formula	space group	case	functional	remark	result
amorphous oxide of In and Zn in the atomic ratio 2:1	-	In atom (bonded to 5 O; 3.51 Å from the defect) at an O vacancy holding two H (charge 0; as two H on metals; the missing O was bonded to 1 In and 2 Zn; nearest metals Zn at 2.0 Å, In at 2.1 Å, Zn at 2.3 Å, In at 3.4 Å and In at 3.4 Å)	HSE06 on r2SCAN geometries	such values missed their lab check, which had only other elements; a learned potential made the glass	C_Q(¹¹⁵In) -249 MHz
h-BN	P63/mmc	vacant boron site adjacent to beryllium at the boron position, at the measured lattice, charge -1, spin 1/2, about C1 symmetry, nucleus: N with 3 B at 1.43 to 1.44 Å, 2.39 Å from the atom with the most spin	r2SCAN on HSE06 geometries	in a test radical the isotropic part was over 25% off the all-electron value	isotropic hyperfine parameter A_iso of ¹⁴N 13.6 MHz; nitrogen-14 anisotropic hyperfine parameter (A∥ − a)/2 2.81 MHz